First-principles data

Crystal  System  Functional  Remark  ΔE_ads for the molecularly adsorbed state (negative = stable) [eV]
methylated amorphous SiO2 (a model of SiOCH), with 2.8 Si-CH3 and 1.4 OH per nm²  bis(cyclopentadienyl)ruthenium adsorbed, 1.45 nm² cell  ωB97M-V//r2SCAN+rVV10  not checked against measurements; one patch of a glass that a learned potential made; the slab may have a lower form  -0.82